Relaxed structures from a DFT study of a regular Si-O bond near the interface of SiO2 on Si0.75Ge0.25(001) strained to Si

They can include metastable forms and reference structures, such as a clean host or a free molecule. Learned potentials proposed many of the starting structures, and made any amorphous part.

A reaction's end (FGe20H7O69Si113), relaxed in HSE06:
210
Lattice="10.8886 0 0 0 10.8886 0 0.5327 0.1803 30.2467" pbc="T T T"
O 2.827 8.196 0.172
O 8.327 2.718 0.27
Si 4.423 4.128 0.645
Si 1.671 7.101 0.612
Si 3.945 9.319 0.644
Si 1.295 1.276 0.714
Si 7.254 1.571 0.775
Si 7.471 7.386 0.78
Si 9.164 9.115 0.759
Si 9.447 3.78 0.854
Si 2.83 5.422 1.858
Si 2.827 0.034 1.982
Si 8.331 5.529 1.982
Si 0.107 8.205 1.977
Si 5.592 8.207 1.953
Si 5.688 2.774 2.062
Si 8.298 10.855 2.103
Si 0.053 2.599 2.182
Si 4.214 1.409 3.326
Si 1.51 4.07 3.315
Si 4.212 6.784 3.269
Si 7.005 4.157 3.402
Si 9.706 6.813 3.382
Si 1.475 9.554 3.354
Si 6.859 9.556 3.412
Si 9.615 1.282 3.528
Si 2.88 2.764 4.711
Ge 5.539 5.451 4.748
Si 2.875 8.177 4.66
Si 8.302 8.194 4.711
Ge 5.508 0.029 4.787
Si 8.313 2.765 4.78
Ge 0.147 5.412 4.756
Ge 0.126 10.822 4.847
Ge 1.536 6.838 6.13
Ge 6.947 6.848 6.147
Si 4.154 9.509 6.141
Ge 1.52 1.403 6.151
Ge 6.926 1.422 6.171
Si 4.193 4.082 6.155
Si 9.663 4.067 6.177
Si 9.609 9.481 6.195
Si 8.306 5.437 7.52
Si 2.872 5.451 7.533
Si 5.541 8.204 7.524
Si 11.002 8.156 7.533
Si 2.843 10.88 7.532
Si 8.287 10.898 7.535
Si 11.011 2.734 7.553
Si 5.544 2.764 7.552
Si 4.178 1.39 8.873
Si 9.628 1.379 8.904
Si 1.514 4.077 8.881
Si 6.948 4.093 8.895
Si 4.198 6.84 8.9
Si 9.647 6.797 8.884
Si 1.475 9.519 8.884
Si 6.911 9.552 8.881
Si 8.287 8.186 10.203
Si 2.866 2.747 10.264
Si 8.296 2.754 10.283
Ge 11.013 5.41 10.265
Ge 5.567 5.453 10.278
Si 2.845 8.203 10.271
Ge 5.516 10.913 10.268
Ge 10.979 10.865 10.279
Si 9.589 9.48 11.642
Ge 1.508 1.373 11.665
Ge 6.884 1.424 11.693
Si 4.198 4.089 11.673
Si 9.666 4.062 11.687
Ge 1.504 6.809 11.682
Ge 6.956 6.873 11.673
Si 4.155 9.566 11.682
Si 8.357 5.485 13.016
Si 10.924 8.123 13.019
Si 5.536 8.246 13.023
Si 8.216 10.828 12.979
Si 11.023 2.707 13.058
Si 5.507 2.794 13.124
Si 2.908 5.45 13.069
Si 2.812 10.883 13.109
Si 9.583 1.273 14.273
Si 1.546 4.067 14.389
Si 6.976 4.206 14.359
Si 4.231 6.911 14.411
Si 1.387 9.44 14.36
Si 6.88 9.546 14.44
Si 4.125 1.409 14.489
Si 9.621 6.82 14.494
Si 8.342 2.767 15.568
Si 10.848 10.744 15.658
Ge 11.089 5.437 15.791
Ge 5.825 5.748 15.773
Si 2.752 8.162 15.779
Si 8.25 8.232 15.837
Ge 5.509 10.936 15.839
Si 3.007 2.946 15.901
O 1.03 0.886 16.339
Si 10.035 3.647 16.914
Si 7.125 1.394 16.963
Si 4.303 4.531 16.964
Si 3.954 9.631 17.114
Si 1.847 6.475 17.178
Si 9.674 9.421 17.213
Si 0.772 2.053 17.43
O 2.281 2.663 17.4
O 3.153 5.564 17.427
O 8.314 0.354 17.473
Ge 6.934 7.151 17.515
O 10.758 8.258 17.703
H 3.053 10.564 17.843
H 9.547 4.004 18.255
O 5.011 4.067 18.348
H 8.286 0.248 18.432
O 6.695 2.098 18.367
Si 5.342 8.562 18.619
O 1.335 6.589 18.733
O 11.169 1.319 18.784
F 9.142 9.557 18.778
Si 6.275 3.462 19.117
Si 10.858 7.373 19.072
O 7.535 4.477 19.209
O 9.617 6.334 19.217
Si 8.033 6.019 19.408
O 5.951 9.847 19.469
O 4.736 7.547 19.764
Si 10.892 1.268 20.366
O 11.068 8.205 20.434
O 5.787 3.117 20.596
O 9.295 1.158 20.707
O 0.684 10.794 20.924
O 4.651 0.782 21.02
O 0.609 2.614 20.981
O 7.773 6.353 20.987
Si 5.634 10.397 20.967
O 3.211 2.928 21.265
Si 4.558 7.666 21.373
Si 4.685 2.336 21.469
Si 10.931 9.414 21.486
O 7.037 10.867 21.591
O 1.579 4.952 21.699
O 3.046 7.24 21.739
Si 8.599 0.204 21.838
Si 1.756 3.333 21.849
O 4.911 9.198 21.784
O 9.359 9.669 21.796
O 5.541 6.692 22.192
Si 7.033 6.128 22.414
Si 2.346 6.059 22.59
O 6.985 4.566 22.859
O 0.787 9.077 22.868
O 5.205 2.533 22.989
O 8.777 0.885 23.282
O 1.525 2.804 23.352
O 3.499 5.235 23.366
O 7.725 6.968 23.613
O 1.372 6.692 23.705
Si 6.215 3.496 23.811
H 1.98 3.22 24.088
Si 0.678 8.086 24.131
O 10.039 7.78 24.481
O 7.241 2.548 24.614
Si 8.116 1.195 24.715
O 5.36 4.331 24.903
Si 3.95 5.104 24.9
Si 8.608 7.242 24.939
O 7.198 10.814 25.168
O 1.384 8.746 25.406
O 2.769 4.212 25.57
O 4.093 6.563 25.557
O 9.339 1.461 25.734
O 8.768 5.845 25.756
O 7.971 8.386 25.903
O 5.452 8.834 25.969
H 2.862 10.656 26.13
Si 6.893 9.567 26.165
O 0.767 2.709 26.405
Si 2.145 9.478 26.627
Si 4.543 7.667 26.65
Si 10.161 2.252 26.868
Si 2.041 3.583 26.866
O 9.359 3.626 27.212
Si 8.979 5.207 27.227
O 3.22 8.399 27.23
O 3.118 2.639 27.604
O 5.294 4.168 27.666
O 1.068 9.958 27.739
O 6.923 10.199 27.663
O 1.625 4.8 27.829
O 5.378 6.848 27.783
O 5.37 1.464 27.994
O 7.598 5.39 28.038
O 10.182 6.037 27.953
O 10.344 1.195 28.088
Si 4.573 2.84 28.269
Si 6.021 5.465 28.336
Si 6.156 0.249 28.736
Si 0.582 5.542 28.808
Si 11.032 10.78 28.781
O 9.938 9.768 29.43
O 1.388 6.739 29.533
H 7.725 7.327 29.593
O 5.112 10.212 29.557
O 7.222 0.952 29.716
O 4.427 3.145 29.852
O 10.922 4.47 29.873
O 5.784 5.377 29.942
H 2.387 2.429 30.024
O 1.005 0.368 30.055
